compound & symmetry & method & mean distance from Ba to its 6 nearest neighbours [Å] & mean distance from Sr to its 6 nearest neighbours [Å] \\
\hline
BaN$_{8}$Si$_{4}$Sr$_{3}$ & #8 & GGA-PBEsol & 2.805 & 2.770 \\